First-principles data

NiO2Rb3, (100)-oriented slab, ca. 9 Å thick by HSE06 (remark: doubtful) → EA 1.23 eV
Ga2AlP3 (C2), (100) surface, 11.6 Å film by r²SCAN → EA 4.18 eV
barium thioaluminate (P4/nbm, tetragonal), (100) face, 3.8 Å slab by HSE06 → EA 2.54 eV
vacancy-ordered double perovskite rubidium hexaiodopalladate, (111) face, 6.4 Å slab by LAK → EA 5.07 eV
AlBi2In (I-42d, tetragonal), (110) face, 7.0 Å slab by r²SCAN → EA 4.27 eV
barium titanate (P21/m, monoclinic), (001) face, 12.6 Å slab by HISS → EA 0.89 eV [lab value: BaTiO3 (phase not stated): electron affinity 3.82 eV (conduction band minimum relative to vacuum)]
Ga2N7Sc5 (C2/m, monoclinic), (100) face, 9.8 Å slab by TASK → EA 3.09 eV
Ge2Si3Sn (Cm, monoclinic), (010) face, 8.0-Å-thick slab passivated with hydrogen by vdW-DF2 → EA 3.71 eV
lapieite (CuNiS3Sb), (001) face, 12.1 Å slab by HISS → EA 3.91 eV
Al4GaSb5 (I-4m2, tetragonal), (100) face, 8.7 Å slab by PBEsol → EA 4.19 eV
scheelite-type calcium molybdate, (001) face, 5.7 Å slab by LDA → EA 4.12 eV
La2PPt2Sb (P3m1, trigonal), (11-20) face, 6.6 Å slab by SOGGA → EA 3.64 eV
BeN2OSr3 (P4/mmm, tetragonal), (110) face, 7.9 Å slab by HSE06 → EA 1.59 eV
BaGeZn (P63/mmc, hexagonal), (11-20) face, 4.4 Å slab by PBEsol → EA 2.47 eV
Cd3Mg2SSe4 (R3m, rhombohedral), (11-20) face, 4.2 Å slab by r²SCAN → EA 3.47 eV
ScAgSe2 (P212121), (100) surface, 7.9 Å film by r2SCAN+D3(BJ) → EA 3.96 eV
NaGeP (P63mc), (10-10) surface, 12.5 Å film by HISS → EA 3.51 eV
Cl6KRb2Rh (P-3m1, trigonal), (11-20) face, 10.5 Å slab by HSE06 → EA 3.56 eV
Ge2Sn (Imma, orthorhombic), (001) face, 9.0-Å-thick slab passivated with hydrogen by r²SCAN → EA 3.87 eV
HfS6Sn2, 2D sheet by sX-LDA → EA 6.02 eV
AgS2Y (C2, monoclinic), (100) face, 13.3 Å slab by TASK → EA 3.64 eV
BeZnSe2 (Pmn21), (110) surface, 10.2 Å film by HSE06 → EA 3.40 eV
Br3InMg (Pnma, orthorhombic), (010) face, 5.9 Å slab by r2SCAN+rVV10 → EA 2.79 eV
Mo2S7Se3W3 (Cm, monoclinic), 2D sheet, 2L by LDA (remark: doubtful) → EA 3.99 eV
Hf2CN4 (P-3m1), (10-11) surface, 5.7 Å film by vdW-DF-C09 → EA 2.95 eV
AlF6NaTl2 (Fm-3m, cubic), (110) face, 8.8 Å slab by PBEsol → EA 2.84 eV
SbScSeTe2 (C2/m, monoclinic), 2D sheet, 1L by r2SCAN+D3(BJ) → EA 4.19 eV
HfN2Zn (R-3m, rhombohedral), (11-20) face, 8.3 Å slab by r²SCAN → EA 2.68 eV
SnCl2 (C2/m), sheet, 1 layer by rVV10 → EA 4.48 eV
BaAu2Si (I41/amd), (110) surface, 3.8 Å film by r²SCAN → EA 3.22 eV
AgInSTe (Cc, monoclinic), (010) face, 4.3 Å slab by PBEsol → EA 3.88 eV
barium molybdate (P21/m, monoclinic), (001) face, 14.9 Å slab by HISS+SOC → EA 0.93 eV